Computed values

r2SCAN run on Ba5Gd8Zn4O21 (I4/m) finished: √⟨u²⟩ per Cartesian component for Ba at 0 K = 0.038 Å, √⟨u²⟩ per Cartesian component for Gd at 0 K = 0.030 Å, √⟨u²⟩ per Cartesian component for Zn at 0 K = 0.040 Å, √⟨u²⟩ per Cartesian component for O at 0 K = 0.060 Å